First-principles data

Nb2CN (space group P3m1), -3% uniaxial strain along [1-100] by DFT-r2SCAN => density of states within about 0.2 eV of the Fermi level 0.604 states/eV per atom
WTiO4 (space group Cmmm, orthorhombic), under +1.2% shear between [100] and [010] by DFT-PBE => density of states within about 0.2 eV of the Fermi level 0.628 states/eV per atom, energy relative to the unstrained cell 0.242 meV/atom, shear stress 0.589 GPa